Calculated properties

Within PBEsol+DMFT, an antimony-for-germanium substitution (9-fold site) in orthorhombic Co2FeGe2 in Pmma, #51 (Sb doping level: 12.5%) is found to have a largest persistent d-electron local moment in the paramagnet of 2.029 Bohr magnetons and a maximum instantaneous local moment of a d shell of 2.418 Bohr magnetons.
The (110) facet of cubic AlCuNbNi in F-43m, #216 (slab thickness = 4.2 Å) was studied in DFT-r2SCAN, where its computed bandgap energy equals 0.00 eV.
Within DFT-HSE06, the (100) facet of orthorhombic Pb5S3SeTe in Imm2, #44 (slab thickness = 8.5 Å) (remark: doubtful) is found to have a computed direct band gap of 1.344 eV.
Within WC, neutral nickel on the ruthenium site in tetragonal Al4NiPt2Ru in I4/mmm, #139 (32-atom host supercell) is found to have a density of states N(E) averaged over approximately E_F ± 0.4 eV of 0.388 states/eV per atom.
Within DFT-PBEsol, Zr4ZnSb in P4/mcc (remark: without LO-TO splitting) is found to have a highest optical phonon frequency at Γ of 258 cm⁻¹.
C40 niobium disilicide in P6_422, #181 was studied in DFT-r2SCAN, where its cell parameter a equals 4.796 Å and its cell parameter along the c axis equals 6.579 Å. In experiments on NbSi2 (P6422), a = 4.785, c = 6.576 Å (CrSi2 type (C40), X-ray diffraction).
Within PET-MAD-S 1.6 (machine-learned potential), cubic Cd3In4La4Mg4Zn in P-43m, #215 is found to have an atomic volume of 25.2 Å^3/atom.
Within BLYP, the (001) facet of tetragonal CaCu4P2 in P4_2/mnm, #136 (slab thickness = 3.7 Å) is found to have a computed direct band gap of 0.615 eV.
Within DFT-PBEsol, tetragonal ordered Rb2S0.5Se0.5 in P4/mmm, #123 is found to have a lowest ω_opt(Γ) (< 0 if imaginary) of 48.04 cm⁻¹.
tetragonal Co3Ni2Pt in I4_1/amd, #141 was studied in EAM (force field), where its atomic volume equals 11.4 Å^3/atom.
Within PET-OMAD-S (machine-learned potential), rhombohedral Ge3Sc8Se4Sn in R-3m, #166 is found to have an atomic volume of 20.6 Å^3/atom.
A chromium-for-selenium substitution (site 2 of 2) in γ-indium monoselenide (1/14 substitution) was studied in r²SCAN+D3(BJ), where its cell parameter a equals 4.006 Å, its cell parameter along the c axis equals 24.53 Å, its mean dopant-site bond length (CN = 3) equals 2.854 Å and its atomic volume change ΔΩ/Ω_0 equals -3.888 %.
Within DFT-HSE06, V substituting for Ag (site 2 of 2) in Ag3AsS4 in Pmn21 (1 in 12) is found to have a computed largest E_g near the Fermi energy of 0.718 eV and a computed HOMO-LUMO energy gap ΔE_HL of 0.718 eV.
The (110) facet of tetragonal Co5Mn3Ni2 in P4/mmm, #123 (slab thickness = 3.4 Å) was studied in DFT-r2SCAN (remark: not the ground state; doubtful: it includes the strain energy of another functional's geometry), where its surface energy per unit area equals 1.72 J/m2.
Within DFT (LDA), monoclinic Li2MgS4Sn in Pc, #7 is found to have a computed bandgap energy of 2.39 eV.
Within HSE06+D3(BJ), an arsenic-for-sulfur substitution (site 1 of 3) in trigonal HfS6Sn2 in P-3m1, #164 (1/24 substitution) (remark: doubtful: it includes the strain energy of another functional's geometry) is found to have a substitution energy of 2.46 eV.